DFT results

one O2 molecule on free-standing monolayer 1H-MoS2 with a vacancy of one Mo and three of its S neighbours (cut from the upper face)
functional: HSE06-D3(BJ) on r²SCAN+rVV10 geometries
remark: r2SCAN+rVV10 missed its lab check on the few such cases measured; the defect has reconstructed, with an atom moved to another site; one such state, which may not be the lowest
dissociative chemisorption energy relative to the free gas molecule: -3.76 eV

HfO2 (Pca2_1), Sr incorporated on the Hf sublattice adjacent to an O vacancy (Sr_{Hf}–V_{O}), ground-state structure at each charge state q
functional: DD-r²SCAN
remark: not checked against measurements
Ω_rel at q = 0: 8.8 Å3
dE_f/dε for biaxial strain in the (001) plane, tension positive, q = 0: -118 meV/%
strain derivative of the defect formation energy under uniaxial tension along [100], charge state 0: -62 meV/%

AlRh (Pm-3m), vacancy-assisted W migration, substitutional on the Rh site, paired with V_Rh
functional: optB86b-vdW on r²SCAN geometries
remark: not checked against measurements
vacancy–solute binding energy, positive for attraction: -0.03 eV

amorphous gallium zinc oxide with an atomic Ga:Zn ratio of 5:1, O atom (bonded to 2 Ga and 1 Zn; to 3 Ga and 1 Zn without the defect; 3.19 Å from the defect) at interstitial H (charge +1; as a hydroxyl; nearest metals Ga at 2.4 Å, Ga at 2.4 Å, Ga at 2.6 Å, Zn at 2.7 Å and Zn at 3.1 Å)
functional: r2SCAN meta-GGA
remark: not checked against measurements; a learned potential made the glass; without the cell's charged background, about 0.2 eV higher per unit of positive charge; with the core hole its sign may differ
initial-state contribution to the O 1s binding energy shift from the average over O atoms in the defect-free film: 0.15 eV
O 1s binding energy shift without final-state effects, relative to the same atom in the absence of the defect: 0.31 eV

uncovered (10-10) surface of hexagonal wurtzite-type ZnO, ordered monolayer of the phosphonic acid C11H25O3P (R-PO(OH)2 → RPO3H* + H*, R = undecyl, H* on a surface anion), 1-molecule cell, 2.98 molecules/nm²
functional: rev-vdW-DF2
remark: not checked against measurements
ΔE_rxn per molecule (vs uncoated surface + gas, negative if favourable): -3.96 eV
areal reaction energy ΔE/A (uncoated surface and gas as reference, ΔE < 0 favorable): -11.8 eV/nm²

Si(110) surface with each topmost Si atom bonded to one F atom, etch step (*Si)(*SiF)2SiF + H2O(g) → (*Si)(*SiF)2Si(OH) + HF(g) (H2O replacing F), periodic slab with a lateral area of 1.25 nm²
functional: transition-state theory on HSE06-D3(BJ)//r²SCAN+rVV10
remark: r2SCAN+rVV10 missed its lab check on barriers
log10 of the elementary-step rate per free surface site in s⁻¹ from the gas at p = 1 Torr and T = 25 °C: -13.3
log10 of the elementary-step rate per free surface site in s⁻¹ from the gas at p = 1 Torr and T = 250 °C: -6.9
log10 of the elementary-step rate per free surface site in s⁻¹ from the gas at p = 1 Torr and T = 600 °C: -3.4
log10 of the elementary-step rate constant in s⁻¹ from the adsorbed state at T = 25 °C: -8.0
log10 of the elementary-step rate constant in s⁻¹ from the adsorbed state at T = 250 °C: 0.2
log10 of the elementary-step rate constant in s⁻¹ from the adsorbed state at T = 600 °C: 4.4

amorphous InGaZnO4, O atom (bonded to 1 In, 1 Ga and 2 Zn; 3.43 Å from the defect) at an O vacancy holding one H (charge -1; as H on metal; the missing O was bonded to 2 In and 1 Zn; nearest metals In at 1.8 Å, In at 1.9 Å, Zn at 2.2 Å, Ga at 2.8 Å and Ga at 3.0 Å)
functional: HSE06 on r²SCAN geometries
remark: such values missed their lab check; a learned potential made the glass; the structure isn't a minimum in HSE06; it may ionize in a larger cell; metals trap two of the electrons, and in HSE06 such forms are almost never as stable as charge +1
NQCC C_Q for ¹⁷O: -2.03 MHz

defect complex V_O + 2 F near the heterointerface of an amorphous HfO2 film on amorphous InGaZnO4, within non-crystalline InGaZnO4, 2.0 Å from interface no. 2
functional: HSE06 hybrid DFT
remark: one site in one model; a metastable level; the glass itself may hold the carrier; this method missed its lab check
defect level (+1/0) above E_V of a-InGaZnO4: 1.67 eV

α-cristobalite SiO2(101) with 4.9 single silanols per nm², band of the antisymmetric C-H stretch of CH3 bonded to O (2 modes per cell) at the reacting site after the step O-HfCl3* + MeOH → O-HfCl2(OMe)* + HCl (earlier: HfCl4 binds at O-H and loses Cl as HCl), 1.6 nm² cell
functional: r²SCAN+rVV10
remark: such values missed their lab check in r2SCAN+rVV10; the product may have lower forms
harmonic vibrational frequency (intensity-weighted average): 3086 cm-1
ν_anh (Morse estimate): 2958 cm-1
harmonic frequency of the deuterated isotopologue (D replacing H): 2290 cm-1

amorphous gallium zinc oxide with an atomic Ga:Zn ratio of 1:1, O atom (bonded to 2 Ga and 2 Zn; to 2 Ga and 1 Zn without the defect; 3.59 Å from the defect) at an O vacancy (charge +2; the missing O was bonded to 2 Ga and 1 Zn; nearest metals Zn at 2.1 Å, Ga at 2.1 Å, Ga at 2.5 Å, Ga at 3.1 Å and Ga at 3.7 Å)
functional: LAK on r²SCAN geometries
remark: such values missed their lab check; a learned potential made the glass; includes a lasting rearrangement of the glass
NQCC C_Q for ¹⁷O: 2.43 MHz

tetragonal Hf0.5Zr0.5O2:Ga,P (P42/nmc, 3.12% Ga and 3.12% P relative to all cations), zero stress, one Hf15Zr15GaPO64 special quasirandom structure (SQS)
functional: DFT (PBEsol)
remark: not checked against measurements; the tetragonal cell is distorted, and is tetragonal only on average
ε_∞ (mean): 5.26

Mg at the Σ27 (115)[1-10] symmetric tilt grain boundary in fcc Cu, substituting on the most compressed Cu site, one solute atom per 1.00 nm²
functional: r2SCAN meta-GGA
remark: this method missed its lab check
solute binding energy relative to a substitutional site in bulk Cu, negative if bound: 0.24 eV

B1 MgO, native O interstitial (O_{i}), net spin moment: 1 μB for charge -1, 0 μB for charge -2
functional: HSE06 hybrid DFT
remark: one charge is never the lowest (negative U); the carrier changes its orbital on the way; one vibration describes it poorly; from an extrapolated curve; such barriers missed their lab check, and real ones can be far lower
classical hole capture barrier at charge -2 from the configuration coordinate diagram: 1.61 eV

alpha-quartz GeO2 (P3121), F on O's site next to Y on Ge's site, charge 0, atom: O with 1 Ge at 1.71 Å and 1 Y at 2.08 Å, 2.1 Å from the defect
functional: PBEsol ΔSCF on r²SCAN geometries
remark: such values missed their lab check
O 1s XPS chemical shift relative to the defect-free host: -1.49 eV

protolytic elimination of H2 from GeH4 + CH3CH(CH3)OH to form GeH3OCH(CH3)2 in the gas phase
functional: ωB97X-D3(BJ)
Ge–H interatomic distance for the bond that reacts in the first reactant: 1.53 Å
Mayer's bond order for the reacting germanium-hydrogen bond in the first-listed reactant: 0.96
Hirshfeld atomic charge on germanium in reactant 1: 0.24 e
length of the reacting H–O bond in the second reactant: 0.96 Å
second-reactant Mayer bond order for the H–O bond that undergoes reaction: 0.98

tetragonal HfO2:Y,W (P42/nmc, 6.25% Y and 3.12% W relative to all cations), zero stress, one Hf29Y2WO64 special quasirandom structure (SQS)
functional: r²SCAN+rVV10
remark: not checked against measurements; the tetragonal cell is distorted, and is tetragonal only on average
ε_∞ (mean): 4.75